Simulation summary

compound  symmetry  system  functional  remark  substitutional energy [eV]
NaLaOsH$_6$  F$\bar{4}$3m  Ca atom occupying a Na lattice site, 1 out of 8  HSE  doubtful: it includes the strain energy of another functional's geometry  0.2